A (110) slab of double perovskite Ba2NiMoO6 in Fm-3m, #225 was studied in r2SCAN+U+rVV10, where its surface energy per unit area equals 1.26 J m-2.
A (111) slab of Mg15OsSi16O48 in Cm, #8 was studied in r2SCAN meta-GGA (remark: may be polar), where its surface energy per unit area equals 0.99 J m-2.